Calculations on Al4CO4 (space group Cmc21) (+1% biaxial strain in the (001) plane) with DFT-r2SCAN yield a longest C–X distance (X = first-shell neighbor) of 1.963 Å and an ε_⊥ (normal to the (001) plane) of -0.858 %.
With PET-OMat-S (machine-learned potential), we obtain for Au5V (space group Amm2, #38) an atomic volume of 17.4 Å³/atom.
With r2SCAN+D3(BJ), we obtain for AlPSe3 (space group C2/m) an atomic volume of 25.6 Å³/atom.
Calculations on RhRu3Mo2Si2 (space group I4mm, #107) with DFT-PBEsol yield a shear sound speed (polycrystalline) of 3.864 km/s and a Debye temperature Θ_D from the average sound velocity of 541.0 K.
With DFT (LDA), we obtain for YAl2 (space group I4/mmm, #139) (constrained to the Mg2Y lattice) an average DOS within approximately ±0.2 eV of the Fermi level of 0.898 states/eV per atom and a mean Fermi velocity ⟨v_F⟩ of 4.935 10⁵ m/s.
Calculations on AgLuFr2Br6 (space group Fm-3m, #225) with PET-MAD-S 1.6 (machine-learned potential) yield a bulk modulus B_0 of 24 GPa.
Calculations on Ge2Si (space group Imm2) (-3% uniaxial strain along [001]) with Tersoff (force field) yield an atomic volume of 21.4 Å³/atom.
With DFT-r2SCAN, we obtain for rock-salt strontia (space group Fm-3m, #225) ((001) in-plane biaxial strain of +0.8%) a softest optical mode frequency at q = 0 (negative if unstable) of 196.9 1/cm, a mean clamped-ion dielectric constant of 3.510, a zero-frequency electronic refractive index (directional average) of 1.874 and an optical birefringence (extraordinary minus ordinary) of 0.002. When unstrained SrO (Fm-3m) is measured, the refractive index is 1.87 (average index). When unstrained SrO (NaCl type, Fm-3m) is measured, the electronic permittivity is 3.31.